Crystal & Case & Functional & Remark & Electronic reaction energy [eV] & Reaction free energy with each gas at 1 bar (200 °C) [eV] & Reaction free energy with each gas at 1 bar (300 °C) [eV] & Reaction free energy with each gas at 1 bar (400 °C) [eV] \\
\hline
the reaction Ti(CH3)2Cp2(g) + 1/3 Si3H8(g) → TiSi(s) + 16/7 CpH(g) + 4/3 H2(g) + 4/7 CH4(g) & - & RPBE//rev-vdW-DF2 & this method missed its lab check, putting depositions too far uphill & -0.02 & -1.92 & -2.28 & -2.63 \\
reaction 2 MoF6(g) + 4 (CH3)3CNH2(g) → Mo2N(s) + 4 CH3C(CH2)CH3(g) + 3/2 N2(g) + 12 HF(g) & - & r²SCAN+rVV10//rev-vdW-DF2 & this method missed its lab check, putting depositions too far uphill & 9.03 & 0.08 & -1.61 & -3.30 \\
reaction Co(CO)3(NO)(g) + 2 SiH3N(CH3)2(g) → CoSi2(s) + HN(CH3)2(g) + HCN(g) + 4 CO(g) + 7/2 H2(g) + NH3(g) & - & RPBE//rev-vdW-DF2 & this method missed its lab check, putting depositions too far uphill & 2.02 & -3.14 & -4.10 & -5.05 \\
reaction Hf(CH3)2Cp2(g) + 1/2 Si2Cl6(g) + 11/2 H2(g) → HfSi(s) + 6 C2H4(g) + 3 HCl(g) & - & rev-vdW-DF2 & this method missed its lab check, putting depositions too far uphill & 3.73 & 2.09 & 1.65 & 1.23 \\
reaction 1/2 [Cu(iPr-amd)]2(g) + 1/2 AlH3(N(CH3)3)(g) → Cu(s) + 1/2 AlH2(iPr-amd)(g) + 1/2 HiPr-amd(g) + 1/2 N(CH3)3(g) & HiPr-amd: N,N'-diisopropylacetamidine, iPr-amd: N,N'-diisopropylacetamidinate & r²SCAN+rVV10//rev-vdW-DF2 & this method missed its lab check, putting depositions too far uphill & -1.02 & -1.48 & -1.58 & -1.68 \\
reaction Ni(Me-amd)2(g) + 4 Zn(C2H5)2(g) → Ni(s) + 4 Zn(g) + 10 C2H4(g) + 4 HCN(g) + 7 H2(g) & Me-amd: N,N'-dimethylacetamidinate & rev-vdW-DF2 & this method missed its lab check, putting depositions too far uphill & 15.38 & 0.54 & -2.09 & -4.72 \\
reaction 1/3 Ru3(CO)12(g) + Al(CH3)3(g) → RuAl(s) + 3/2 C2H6(g) + 4 CO(g) & - & RPBE//rev-vdW-DF2 & this method missed its lab check, putting depositions too far uphill & 0.61 & -2.01 & -2.52 & -3.03 \\
reaction 3/2 [Cu(Me-amd)]2(g) + 4 Al(CH3)3(g) → Cu3Al(s) + 3 Al(Me-amd)(CH3)2(g) + 6 CH3(g) & Me-amd: N,N'-dimethylacetamidinate & r²SCAN+rVV10//rev-vdW-DF2 & this method missed its lab check, putting depositions too far uphill & 2.24 & -0.59 & -1.08 & -1.57 \\